We ran r2SCAN with spin–orbit coupling on electrons in the conduction band of CdBeS₂ in Pmc2₁, #26 and found that its peak relaxation-time-normalized power factor at 900 K with S at least 100 μV K⁻¹ in absolute value is 9.9 ×10¹⁰ W/(m K² s).
We ran PBEsol with spin–orbit coupling on ullmannite-type PdSbSe and found that its root-mean-square Fermi velocity is 0.43 ×10⁶ m/s, its ħω_ln is 13 meV, its ħω̄_2 is 16 meV, its λ⟨ω²⟩ is 93 meV², its phonon energy at 50% of the integrated e-ph coupling strength λ is 14 meV and its phonon cutoff energy is 24 meV.
We ran r2SCAN meta-GGA on silver lanthanum molybdate in I4̄, #82 and found that its valence-band Fröhlich constant is 8.45 and its mean longitudinal optical phonon energy is 48 meV.
We ran r2SCAN meta-GGA on Ag₂ScInS₄ in I4̄, #82 and found that its √⟨u²⟩ per Cartesian component for Ag at 0 K is 0.059 Å, its √⟨u²⟩ per Cartesian component for Sc at 0 K is 0.052 Å, its √⟨u²⟩ per Cartesian component for In at 0 K is 0.045 Å and its √⟨u²⟩ per Cartesian component for S at 0 K is 0.057 Å.